Simulation summary

## α-Al2O3 (space group R-3c), C on O's site next to Cl on O's site, charge 0, spin 1/2, about C1 symmetry, nucleus: Al with 5 O at 1.86 to 2.08 Å and 1 C at 1.90 Å, 1.9 Å from the atom with the most spin
r2SCAN on HSE06 geometries results
quadrupole coupling eQVzz/h of ²⁷Al: -15.1 MHz
net spin on the atom (in its Voronoi cell): 0.015 electrons

## AlN, nickel-for-aluminum substitution (Ni_Al), charge -2, spin 1/2, about Cs symmetry, nucleus: Al with 4 N at 1.82 to 1.93 Å, 3.05 Å from the atom with the most spin
PBEsol on HSE06 geometries results
quadrupole coupling eQVzz/h of ²⁷Al: -7.19 MHz
net spin on the atom (in its Voronoi cell): 0.001 electrons